Hf2ZrTiO8 (Imm2) was studied in DD-RSH-CAM, where its computed energy band gap equals 5.35 eV.